Computed values

[SevenNet-0 (machine-learned potential)] BaMnAs in P4/nmm (remark: doubtful: it relaxed to a cell whose proportions differ from the given one's by over 8%; without LO-TO splitting): highest optical phonon frequency at Γ = 156 cm^-1
[HISS+SOC] Ti3NbIn2 in P4/mmm, at 10 GPa (remark: without LO-TO splitting): highest optical phonon frequency at Γ = 300 cm^-1